crystal; space group; case; functional; remark; result
LaBiO2Te; P21/m; -; HSE06 hybrid DFT; -; "onset of strong absorption (10 per μm) 3.106 eV; reflectance at 589 nm 26.92 %; refractive index at 589 nm 3.156; extinction coefficient at 589 nm 0.000; refractive index at 193 nm 1.682; extinction coefficient at 193 nm 1.722"
triclinic C16H4Cl4N4; P-1; P = 6 GPa; rVV10; -; theoretical smallest direct gap 1.419 eV
orthorhombic F6NO2Pt; Cmmm; ε = +1.6% along [010], all other strain components zero; DFT-LDA; -; "density of states within about 0.2 eV of the Fermi level 0.735 states/eV per atom; spin polarisation near the Fermi level -56.76 %; largest spin moment on one atom 0.421 μB"
tetragonal IrTi3; P4/mmm; -; GAM; -; bulk modulus 156 GPa
orthorhombic O3SnZr; Amm2; under biaxial strain of +0.5% in the (010) plane; DFT (PBEsol); -; "hole mass (harmonic mean over directions) 0.550 m_e; energy relative to the unstrained cell 0.280 meV/atom; mean in-plane stress, positive in tension 0.879 GPa"
rhombohedral ordered AlP0.8Sb0.2; R3m; uniaxial strain ε = -0.75% along [0001]; OFR2; -; theoretical band gap 0.2 eV
cubic Cu7Fe; Fm-3m; -; DFT (PBEsol); -; "density 9.022 g/cm³; mean distance to the nearest neighbour 2.535 Å; lattice constant a 7.170 Å; mean distance from the Cu site to its 12 nearest neighbours 2.535 Å"
CdMnTe2; Cm; -; r2SCAN meta-GGA; -; "lattice constant a 7.863 Å; lattice constant b 4.576 Å; lattice constant c 7.882 Å; density 5.247 g/cm³; mean distance to the nearest neighbour 2.762 Å; β of the conventional cell 109.4 °"
trigonal Mg2SnY3; P-3m1; -; HSE12s; -; theoretical band gap 0.0 eV
MgLa2Co2; Cmmm; -1.2% uniaxial strain along [001]; SevenNet-l3i5 (machine-learned potential); -; "energy relative to the unstrained cell 0.427 meV/atom; uniaxial stress, positive in tension -0.478 GPa"
hexagonal BiKNaRb; P63mc; -; r2SCAN meta-GGA; -; "density 3.551 g/cm³; mean distance to the nearest neighbour 3.555 Å; lattice constant a 5.772 Å; lattice constant c 11.56 Å; mean distance from the Bi site to its 3 nearest neighbours 3.332 Å"
hexagonal B3Ir2; P63/mmc; -; MACE-MPA-0 (machine-learned potential); doubtful: it relaxed to a cell whose proportions differ from the given one's by over 8%; volume 10 Å³/atom